First-principles data

chromium thiobromide (P-3m1, No. 164) by r2SCAN+rVV10 fit to orders, Monte Carlo → ordering temperature by the fit to orders 315 K